Computed values

formula & space group & functional & result \\
\hline
Cs$_{2}$Pb$_{2}$O$_{3}$ & No. 199 & DFT-r2SCAN & density 6.36 g/cm³; energy above competing phases -52 meV/atom; cohesive energy 3.61 eV/atom \\
AgO & I41/a & Boltzmann equation in r2SCAN & mean lattice thermal conductivity at 300 K by the Boltzmann equation in r2SCAN 3.42 W/(m K) \\
K$_{2}$Na(SCN)$_{3}$ & No. 161 & DFT-HSE06 & calculated least direct gap 5.51 eV \\
CuSi$_{2}$P$_{3}$ & No. 9 & evGW0 from PBE & least direct gap by evGW0 0.88 eV \\
KNaAs$_{2}$Te$_{4}$ & No. 1 & r2SCAN+rVV10 & calculated least direct gap 1.22 eV \\
HgZnGeS$_{4}$ & No. 82 & DFT-r2SCAN & volume 22.6 Å³ per atom \\
InCl & Cmcm & DFT-HSE06 & calculated band gap 1.52 eV \\
Cs$_{2}$AgGeCl$_{5}$ & No. 8 & DFT-r2SCAN & calculated least direct gap 2.13 eV \\